Computed values

crystal & space group & system & functional & result \\
\hline
RuTiHf$_2$ & P4/mmm, No. 123 & +1.5% equibiaxial strain in (001), other strain components zero & TPSS & density of states within about 0.2 eV of the Fermi level 1.339 states/eV per atom; mean Fermi velocity 2.839 10⁵ m/s; energy relative to the unstrained cell 7.516 meV/atom; mean in-plane stress, positive in tension 4.904 GPa \\
Hg$_4$SrGe$_3$ & P4/mmm, No. 123 & - & r2SCAN+D3(BJ) & density of states within about 0.2 eV of the Fermi level 0.242 states/eV per atom \\
MgCo2Zn3Si2 & P3m1 & - & GGA-PBEsol & density of states within about 0.2 eV of the Fermi level 0.256 states/eV per atom \\
W$_2$CrTaC$_3$ & R3m, No. 160 & under an applied pressure of 12 GPa & revTPSS & density of states within about 0.2 eV of the Fermi level 0.520 states/eV per atom \\
Al$_3$Cu$_3$MoNb & Pmm2, No. 25 & +2.4% uniaxial strain parallel to [001] & SCAN & density of states within about 0.2 eV of the Fermi level 0.551 states/eV per atom \\
Y$_2$Mg & I4/mmm, No. 139 & at the lattice parameters of MgLa$_2$ & GGA-PBEsol & density of states within about 0.2 eV of the Fermi level 1.643 states/eV per atom; mean Fermi velocity 1.831 10⁵ m/s; shear modulus (Hill average) 20.13 GPa; Young's modulus (Hill average) 48.94 GPa; elastic constant C11 42.97 GPa; elastic constant C12 21.00 GPa \\
In$_3$AgHf$_4$ & I4/mmm, No. 139 & - & mBEEF & density of states within about 0.2 eV of the Fermi level 0.717 states/eV per atom \\
AlRu$_4$Hf$_3$ & R$\bar{3}$m, No. 166 & - & LAK & density of states within about 0.2 eV of the Fermi level 0.412 states/eV per atom \\
Pd$_2$Ti & I4/mmm, No. 139 & +3% uniaxial strain parallel to [100] & DFT-LDA & density of states within about 0.2 eV of the Fermi level 0.605 states/eV per atom; mean Fermi velocity 3.551 10⁵ m/s \\
Cd3Sn2SeTe4 & Imm2 & on the lattice of Pb3Sn2SeTe4 & GGA-PBEsol & density of states within about 0.2 eV of the Fermi level 0.243 states/eV per atom \\
Zn$_3$Ti$_5$ & Cmmm, No. 65 & at the lattice parameters of Ti$_5$Al$_3$ & DFT-LDA & density of states within about 0.2 eV of the Fermi level 1.297 states/eV per atom \\
In$_5$Pd$_4$Co & P4/mmm, No. 123 & - & r²SCAN & density of states within about 0.2 eV of the Fermi level 0.340 states/eV per atom; spin polarisation near the Fermi level -14.33 %; largest spin moment on one atom 1.253 μB \\